{"formula": "HfTi₅N₆", "sg": "#12", "case": "uniaxial strain ∥ [100]: +1.6%, transverse dimensions constant", "xc": "AM05", "density of electronic states g(E) within roughly 0.4 eV on either side of the Fermi level [states/eV per atom]": 0.400}
{"formula": "Ge5C7", "sg": "Cm", "case": "at 4 GPa", "xc": "r2SCAN", "density of electronic states g(E) within roughly 0.4 eV on either side of the Fermi level [states/eV per atom]": 0.129}
{"formula": "Nb₃MoSe₈", "sg": "#25", "case": "+3% (010) biaxial strain", "xc": "PBE", "remark": "doubtful: the k-mesh, or the interpolation on it, may be too coarse", "density of electronic states g(E) within roughly 0.4 eV on either side of the Fermi level [states/eV per atom]": 0.626}
{"formula": "HfZr₂TaSe₈", "sg": "#12", "xc": "r2SCAN+D3(BJ)", "remark": "doubtful", "density of electronic states g(E) within roughly 0.4 eV on either side of the Fermi level [states/eV per atom]": 0.249}
{"formula": "Mo3ReS6Se2", "sg": "P3m1", "xc": "GFN1-xTB (tight binding)", "remark": "doubtful: it relaxed to a cell whose proportions differ from the given one's by over 8%", "density of electronic states g(E) within roughly 0.4 eV on either side of the Fermi level [states/eV per atom]": 0.247}
{"formula": "NbAsP", "sg": "#8", "case": "-0.75% strain applied along the [010] axis", "xc": "PBEsol", "density of electronic states g(E) within roughly 0.4 eV on either side of the Fermi level [states/eV per atom]": 0.154, "ΔE vs. the undeformed cell [meV per atom]": 0.711, "σ_uniaxial (tensile > 0) [GPa]": -1.629}
{"formula": "HfZr2TiSe8", "sg": "P2/m", "case": "-1% biaxial strain in the (100) plane", "xc": "GFN1-xTB (tight binding)", "density of electronic states g(E) within roughly 0.4 eV on either side of the Fermi level [states/eV per atom]": 0.764}
{"formula": "TeSe", "sg": "#74", "xc": "r2SCAN", "density of electronic states g(E) within roughly 0.4 eV on either side of the Fermi level [states/eV per atom]": 0.488}
{"formula": "MoSeTe", "sg": "#11", "case": "+1.6% (001) biaxial strain", "xc": "LDA", "density of electronic states g(E) within roughly 0.4 eV on either side of the Fermi level [states/eV per atom]": 0.390}
{"formula": "FePt₂Ni₉", "sg": "#123", "case": "+3% equibiaxial strain in (110), other strain components zero", "xc": "PBE", "density of electronic states g(E) within roughly 0.4 eV on either side of the Fermi level [states/eV per atom]": 1.268, "spin polarization ratio near the Fermi energy [%]": -58.85, "max. atomic spin moment ms [Bohr magnetons]": 2.890}
{"formula": "Fe₂NiB₃", "sg": "#63", "case": "-4.5% (001) biaxial strain", "xc": "PBEsol", "density of electronic states g(E) within roughly 0.4 eV on either side of the Fermi level [states/eV per atom]": 0.523, "spin polarization ratio near the Fermi energy [%]": -1.93, "max. atomic spin moment ms [Bohr magnetons]": 0.148}
{"formula": "Co₃Ni₂Si₁₀", "sg": "#71", "case": "-3% (100) biaxial strain", "xc": "revPBE", "remark": "doubtful: the k-mesh, or the interpolation on it, may be too coarse", "density of electronic states g(E) within roughly 0.4 eV on either side of the Fermi level [states/eV per atom]": 0.213}
{"formula": "TiWN2", "sg": "P-6m2", "xc": "rSCAN", "density of electronic states g(E) within roughly 0.4 eV on either side of the Fermi level [states/eV per atom]": 0.529}
{"formula": "FeNi2", "sg": "Cmcm", "xc": "PBEsol", "density of electronic states g(E) within roughly 0.4 eV on either side of the Fermi level [states/eV per atom]": 0.920, "spin polarization ratio near the Fermi energy [%]": -52.33, "max. atomic spin moment ms [Bohr magnetons]": 2.637, "relative energy E_rel (reference: I4/mmm ordering) [meV per atom]": -13.21}
{"formula": "Ti2VCN2", "sg": "C2/m", "case": "C2/m order", "xc": "LDA (VWN)", "density of electronic states g(E) within roughly 0.4 eV on either side of the Fermi level [states/eV per atom]": 0.435}
{"formula": "SnSi₃", "sg": "#156", "case": "under +1.5% shear between [11-20] and [0001]", "xc": "r2SCAN", "density of electronic states g(E) within roughly 0.4 eV on either side of the Fermi level [states/eV per atom]": 0.140, "ΔE vs. the undeformed cell [meV per atom]": 0.642, "tangential stress [GPa]": 0.590}